DFT results

[HSE06 on r²SCAN geometries] amorphous InGaZnO4 (cooled at 3 K/ps), Zn atom (bonded to 4 O; 2.56 Å from the defect) at an O vacancy holding two H (charge +2; as one H on metal and a hydroxyl; the missing O was bonded to 2 In, 1 Ga and 1 Zn; nearest metals Ga at 1.9 Å, Zn at 2.1 Å, In at 2.3 Å, In at 2.5 Å and Zn at 3.3 Å) (remark: such values missed their lab check; a learned potential made the glass): ⁶⁷Zn NMR quadrupolar coupling parameter C_Q = 9.6 MHz